DFT results

With DFT-LDA, we obtain for RbKCu2H4 (F-43m) (remark: doubtful: the cell and its end members may not have kept one structure) an energy relative to the composition-weighted average of KCuH2 and RbCuH2 in their I-42d forms of 7.163 meV/atom.